First-principles data

Crystal  Symmetry  Case  Method  γ_surf [J m⁻²]
tetragonal HfBaN2  P4/nmm, No. 129  (001) face, outermost layer Ba, subsurface N  r²SCAN  0.57